Relaxed structures from a DFT study of the reaction O-WF5* + H2S → O-WF4(SH)* + HF (co-reactant's ligand exchange; following O-H* + WF6 → O-WF5* + HF; the grafted W is bonded to one O of the surface) on α-cristobalite SiO2(101) with 4.9 single silanols per nm²

They can include metastable forms, forms that only their symmetry keeps from distorting, and reference structures, such as a clean host or a free molecule. Many lattices were held, and may come from another functional. Learned potentials proposed many of the starting structures, and made any amorphous part.

A slab (4 F, 16 H, 64 O, 1 S, 32 Si and 1 W atoms), relaxed in r2SCAN+rVV10 with the first 40 atoms held:
118
Lattice="12.8567 0 0 -2.0524 12.6918 0 0 0 25" pbc="T T F"
H 7.08 2.814 6
H 3.353 5.987 6
H -0.375 9.16 6
H 8.755 12.333 6
H 1.73 0.184 6.474
H 10.859 3.357 6.474
H 7.132 6.53 6.474
H 3.405 9.703 6.474
O 5.86 1.102 7.332
O 2.133 4.275 7.332
O 11.262 7.448 7.332
O 7.535 10.621 7.332
Si 6.589 2.542 7.355
Si 2.862 5.715 7.355
Si -0.866 8.888 7.355
Si 8.264 12.061 7.355
Si 2.254 0.294 7.843
O 9.266 0.518 7.774
Si 11.383 3.467 7.843
O 5.539 3.691 7.774
Si 7.656 6.64 7.843
O 1.812 6.864 7.774
Si 3.929 9.813 7.843
O 10.942 10.037 7.774
O 0 2.816 7.898
O 9.129 5.989 7.898
O 5.402 9.162 7.898
O 1.675 12.335 7.898
Si 5.232 0.017 8.345
O 2.383 1.84 8.29
Si 1.505 3.19 8.345
O 11.512 5.013 8.29
Si 10.634 6.363 8.345
O 7.785 8.186 8.29
Si 6.907 9.536 8.345
O 4.058 11.358 8.29
O 7.806 2.577 8.414
O 4.078 5.75 8.414
O 0.351 8.923 8.414
O 9.48 12.096 8.414
Si 9.11 1.723 8.848
O 10.41 2.678 8.866
Si 5.379 4.892 8.855
O 6.68 5.849 8.865
Si 1.649 8.064 8.855
O 2.954 9.019 8.867
Si 10.776 11.237 8.851
O -0.773 12.188 8.868
O 5.244 0.638 9.836
O 1.543 3.83 9.824
O 10.671 7.017 9.816
O 6.913 10.165 9.834
O 10.528 10.66 10.336
O 8.946 1.152 10.352
O 5.202 4.312 10.353
O 1.44 7.492 10.351
O 0.145 2.121 11.233
O 9.207 5.343 11.199
Si 4.581 0.39 11.286
Si 0.891 3.559 11.271
Si 9.999 6.756 11.253
O 5.491 8.506 11.297
Si 6.287 9.91 11.296
O 1.758 11.662 11.277
O 3.58 1.601 11.643
O -0.157 4.742 11.608
O 8.978 7.956 11.597
O 5.274 11.129 11.654
Si 9.466 1.391 11.868
Si 5.69 4.519 11.886
Si 1.934 7.665 11.885
Si 11.07 10.824 11.853
O -0.322 10.165 11.967
O 10.92 0.755 12.129
O 7.168 3.908 12.12
O 3.408 7.041 12.07
O 9.572 2.952 12.248
O 5.8 6.081 12.27
O 2.049 9.222 12.307
O -1.631 12.381 12.255
O 5.776 0.424 12.39
Si 12.481 1.086 12.376
O 2.048 3.597 12.401
Si 8.709 4.315 12.355
O 11.158 6.751 12.38
Si 4.934 7.441 12.399
O 7.46 9.95 12.405
Si 1.188 10.589 12.36
Si -0.386 5.877 12.744
Si 5.087 12.33 12.698
O 8.397 0.623 12.82
Si 3.369 2.742 12.782
O 4.655 3.72 12.838
O 0.893 6.861 12.831
Si 8.768 9.063 12.765
O 10.047 10.052 12.841
O -0.141 1.764 13.838
O 8.935 5.019 13.808
O 1.288 11.314 13.8
O 5.024 8.079 13.883
H 9.842 4.981 14.147
H 0.76 1.703 14.189
O 3.021 2.076 14.219
O -0.758 5.167 14.162
O 8.443 8.336 14.178
O 4.895 11.673 14.211
H 8.715 7.416 14.282
H 5.891 8.214 14.285
H -0.356 4.311 14.35
H 3.614 1.41 14.591
H 1.612 10.834 14.573
F 5.13 0.26 15.599
F 2.908 10.473 15.874
W 4.392 11.658 15.966
S 8.206 0.49 16.281
F 5.352 10.122 16.328
H 8.012 0.688 17.594
F 4.054 11.92 17.773

A slab (4 F, 16 H, 64 O, 1 S, 32 Si and 1 W atoms), relaxed in r2SCAN+rVV10 with the first 40 atoms held:
118
Lattice="12.8567 0 0 -2.0524 12.6918 0 0 0 25" pbc="T T F"
H 7.08 2.814 6
H 3.353 5.987 6
H -0.375 9.16 6
H 8.755 12.333 6
H 1.73 0.184 6.474
H 10.859 3.357 6.474
H 7.132 6.53 6.474
H 3.405 9.703 6.474
O 5.86 1.102 7.332
O 2.133 4.275 7.332
O 11.262 7.448 7.332
O 7.535 10.621 7.332
Si 6.589 2.542 7.355
Si 2.862 5.715 7.355
Si -0.866 8.888 7.355
Si 8.264 12.061 7.355
Si 2.254 0.294 7.843
O 9.266 0.518 7.774
Si 11.383 3.467 7.843
O 5.539 3.691 7.774
Si 7.656 6.64 7.843
O 1.812 6.864 7.774
Si 3.929 9.813 7.843
O 10.942 10.037 7.774
O 0 2.816 7.898
O 9.129 5.989 7.898
O 5.402 9.162 7.898
O 1.675 12.335 7.898
Si 5.232 0.017 8.345
O 2.383 1.84 8.29
Si 1.505 3.19 8.345
O 11.512 5.013 8.29
Si 10.634 6.363 8.345
O 7.785 8.186 8.29
Si 6.907 9.536 8.345
O 4.058 11.358 8.29
O 7.806 2.577 8.414
O 4.078 5.75 8.414
O 0.351 8.923 8.414
O 9.48 12.096 8.414
Si 9.111 1.722 8.847
O 10.41 2.679 8.866
Si 5.379 4.891 8.854
O 6.679 5.85 8.865
Si 1.65 8.066 8.855
O 2.955 9.02 8.867
Si 10.774 11.236 8.85
O -0.773 12.186 8.868
O 5.248 0.63 9.841
O 1.544 3.829 9.825
O 10.676 7.016 9.817
O 6.903 10.179 9.83
O 8.948 1.147 10.348
O 5.202 4.302 10.348
O 10.509 10.655 10.332
O 1.458 7.499 10.358
O 0.167 2.1 11.232
O 9.229 5.319 11.19
Si 4.594 0.374 11.294
Si 0.903 3.543 11.274
Si 10.011 6.737 11.253
O 5.509 8.49 11.268
Si 6.291 9.906 11.294
O 1.769 11.645 11.274
O -0.15 4.72 11.619
O 8.98 7.926 11.604
O 3.59 1.581 11.656
O 5.265 11.093 11.704
Si 11.067 10.803 11.844
Si 9.474 1.374 11.864
Si 5.702 4.496 11.878
Si 1.94 7.666 11.896
O -0.323 10.141 11.92
O 10.931 0.739 12.11
O 7.183 3.893 12.104
O 3.421 7.059 12.104
O 9.585 2.934 12.25
Si 8.723 4.296 12.348
O 5.811 6.063 12.256
O 2.046 9.22 12.341
O -1.628 12.356 12.259
O 5.783 0.399 12.402
Si 12.49 1.067 12.372
O 2.066 3.589 12.396
O 11.173 6.737 12.378
Si 4.964 7.429 12.374
O 7.474 9.937 12.389
Si 1.17 10.583 12.35
Si -0.376 5.86 12.749
Si 5.093 12.311 12.738
O 8.408 0.604 12.811
Si 3.381 2.729 12.788
O 4.671 3.704 12.835
O 0.906 6.845 12.832
Si 8.771 9.043 12.76
O 10.06 10.017 12.84
O -0.138 1.747 13.832
O 8.94 5.011 13.798
O 1.207 11.314 13.79
O 5.129 8.08 13.858
H 9.843 4.969 14.148
H 0.758 1.679 14.196
O 3.025 2.08 14.229
O -0.749 5.164 14.172
H 6.03 8.173 14.2
O 8.399 8.323 14.169
H 8.723 7.426 14.314
O 4.937 11.722 14.276
H -0.353 4.307 14.37
H 3.629 1.435 14.622
H 1.566 10.845 14.557
H 3.806 9.307 14.888
F 5.022 0.266 15.452
S 3.195 9.836 15.974
W 4.401 11.874 16.027
F 7.34 0.791 16.365
F 5.937 11.063 16.654
F 3.636 11.988 17.712

A slab (4 F, 16 H, 64 O, 1 S, 32 Si and 1 W atoms), relaxed in r2SCAN+rVV10 with the first 40 atoms held:
118
Lattice="12.8567 0 0 -2.0524 12.6918 0 0 0 25" pbc="T T F"
H 7.08 2.814 6
H 3.353 5.987 6
H -0.375 9.16 6
H 8.755 12.333 6
H 1.73 0.184 6.474
H 10.859 3.357 6.474
H 7.132 6.53 6.474
H 3.405 9.703 6.474
O 5.86 1.102 7.332
O 2.133 4.275 7.332
O 11.262 7.448 7.332
O 7.535 10.621 7.332
Si 6.589 2.542 7.355
Si 2.862 5.715 7.355
Si -0.866 8.888 7.355
Si 8.264 12.061 7.355
Si 2.254 0.294 7.843
O 9.266 0.518 7.774
Si 11.383 3.467 7.843
O 5.539 3.691 7.774
Si 7.656 6.64 7.843
O 1.812 6.864 7.774
Si 3.929 9.813 7.843
O 10.942 10.037 7.774
O 0 2.816 7.898
O 9.129 5.989 7.898
O 5.402 9.162 7.898
O 1.675 12.335 7.898
Si 5.232 0.017 8.345
O 2.383 1.84 8.29
Si 1.505 3.19 8.345
O 11.512 5.013 8.29
Si 10.634 6.363 8.345
O 7.785 8.186 8.29
Si 6.907 9.536 8.345
O 4.058 11.358 8.29
O 7.806 2.577 8.414
O 4.078 5.75 8.414
O 0.351 8.923 8.414
O 9.48 12.096 8.414
Si 9.11 1.722 8.847
O 10.41 2.678 8.866
Si 5.379 4.892 8.855
O 6.68 5.85 8.865
Si 1.65 8.065 8.855
O 2.955 9.021 8.868
Si 10.776 11.237 8.85
O -0.773 12.189 8.868
O 5.245 0.642 9.834
O 1.542 3.829 9.825
O 10.671 7.019 9.816
O 6.908 10.172 9.832
O 8.947 1.144 10.35
O 10.532 10.654 10.335
O 5.204 4.307 10.351
O 1.447 7.494 10.352
O 0.145 2.127 11.245
O 9.214 5.343 11.202
Si 4.585 0.395 11.285
Si 0.895 3.563 11.276
Si 10.003 6.757 11.255
O 5.504 8.504 11.296
Si 6.291 9.912 11.298
O 1.764 11.666 11.276
O 3.582 1.603 11.644
O -0.147 4.75 11.615
O 8.982 7.955 11.605
O 5.271 11.121 11.671
Si 11.079 10.821 11.849
Si 9.473 1.384 11.863
Si 5.698 4.513 11.883
Si 1.946 7.671 11.885
O -0.312 10.162 11.962
O 10.925 0.745 12.126
O 7.176 3.902 12.116
O 3.419 7.046 12.073
O 9.581 2.946 12.234
O -1.62 12.38 12.243
O 5.809 6.076 12.263
O 2.063 9.228 12.304
O 5.783 0.432 12.385
Si 12.484 1.08 12.378
O 2.056 3.603 12.402
Si 8.717 4.307 12.352
O 11.166 6.757 12.379
Si 4.95 7.438 12.399
O 7.472 9.96 12.397
Si 1.196 10.591 12.358
Si -0.377 5.889 12.747
Si 5.089 12.334 12.703
O 8.404 0.62 12.819
Si 3.374 2.744 12.784
O 4.663 3.719 12.838
O 0.904 6.871 12.833
Si 8.774 9.07 12.765
O 10.06 10.05 12.841
O -0.142 1.738 13.848
O 8.944 4.998 13.811
O 1.292 11.316 13.798
O 5.056 8.071 13.884
H 9.855 4.97 14.142
H 0.76 1.681 14.198
O 3.024 2.082 14.222
O -0.756 5.194 14.171
O 8.432 8.356 14.182
O 4.889 11.704 14.227
H 8.747 7.455 14.32
H 5.93 8.191 14.273
H -0.305 4.377 14.41
H 3.628 1.432 14.605
H 1.617 10.845 14.576
F 5.102 0.345 15.541
F 2.903 10.569 15.932
W 4.374 11.771 15.978
S 8.17 0.638 16.227
F 5.347 10.268 16.428
H 7.965 0.89 17.53
F 4.017 12.123 17.768

A slab (4 F, 16 H, 64 O, 1 S, 32 Si and 1 W atoms), relaxed in r2SCAN+rVV10 with the first 40 atoms held:
118
Lattice="12.8567 0 0 -2.0524 12.6918 0 0 0 25" pbc="T T F"
H 7.08 2.814 6
H 3.353 5.987 6
H -0.375 9.16 6
H 8.755 12.333 6
H 1.73 0.184 6.474
H 10.859 3.357 6.474
H 7.132 6.53 6.474
H 3.405 9.703 6.474
O 5.86 1.102 7.332
O 2.133 4.275 7.332
O 11.262 7.448 7.332
O 7.535 10.621 7.332
Si 6.589 2.542 7.355
Si 2.862 5.715 7.355
Si -0.866 8.888 7.355
Si 8.264 12.061 7.355
Si 2.254 0.294 7.843
O 9.266 0.518 7.774
Si 11.383 3.467 7.843
O 5.539 3.691 7.774
Si 7.656 6.64 7.843
O 1.812 6.864 7.774
Si 3.929 9.813 7.843
O 10.942 10.037 7.774
O 0 2.816 7.898
O 9.129 5.989 7.898
O 5.402 9.162 7.898
O 1.675 12.335 7.898
Si 5.232 0.017 8.345
O 2.383 1.84 8.29
Si 1.505 3.19 8.345
O 11.512 5.013 8.29
Si 10.634 6.363 8.345
O 7.785 8.186 8.29
Si 6.907 9.536 8.345
O 4.058 11.358 8.29
O 7.806 2.577 8.414
O 4.078 5.75 8.414
O 0.351 8.923 8.414
O 9.48 12.096 8.414
Si 9.11 1.722 8.849
O 10.41 2.678 8.865
Si 5.378 4.891 8.853
O 6.679 5.849 8.866
Si 1.651 8.066 8.855
O 2.955 9.02 8.867
Si 10.777 11.237 8.852
O -0.773 12.189 8.867
O 5.254 0.642 9.833
O 1.536 3.836 9.821
O 10.669 7.015 9.817
O 6.903 10.164 9.835
O 5.19 4.294 10.343
O 10.541 10.666 10.343
O 8.942 1.152 10.351
O 1.455 7.506 10.359
O 0.125 2.14 11.234
O 9.177 5.364 11.202
Si 4.583 0.401 11.278
Si 0.875 3.575 11.265
Si 9.983 6.768 11.251
O 5.466 8.533 11.318
Si 6.27 9.938 11.299
O 1.75 11.675 11.266
O 3.571 1.611 11.611
O -0.164 4.766 11.599
O 8.974 7.981 11.581
O 5.267 11.161 11.651
Si 9.445 1.401 11.871
Si 5.675 4.507 11.875
Si 1.922 7.688 11.901
Si 11.061 10.845 11.867
O -0.326 10.201 12.014
O 10.9 0.767 12.138
O 7.152 3.903 12.118
O 3.393 7.067 12.132
O 9.564 2.968 12.229
O 5.785 6.078 12.227
O 2.039 9.245 12.327
O -1.649 12.405 12.264
O 5.756 0.438 12.4
Si 12.458 1.109 12.381
O 2.039 3.617 12.39
Si 8.691 4.322 12.351
O 11.138 6.76 12.384
Si 4.938 7.439 12.397
O 7.446 9.966 12.405
Si 1.191 10.623 12.372
Si -0.402 5.89 12.745
Si 5.067 12.341 12.73
O 8.371 0.651 12.821
Si 3.349 2.741 12.756
O 4.633 3.723 12.834
O 0.87 6.886 12.835
Si 8.754 9.079 12.757
O 10.033 10.067 12.845
O -0.162 1.797 13.837
O 8.908 5.02 13.808
O 1.336 11.359 13.811
O 5.104 8.023 13.906
H 0.743 1.749 14.18
O 2.983 2.037 14.175
H 9.803 4.953 14.173
O -0.763 5.172 14.16
H 5.999 8.199 14.235
O 8.41 8.333 14.157
O 4.871 11.672 14.212
H -0.375 4.308 14.339
H 8.722 7.427 14.274
H 3.428 1.214 14.41
H 1.737 10.848 14.536
H 3.815 8.856 15.201
F 6.097 9.969 15.792
S 3.134 9.723 15.992
W 4.879 11.34 16.031
F 8.209 0.009 16.169
F 3.498 12.524 16.377
F 5.137 11.175 17.859
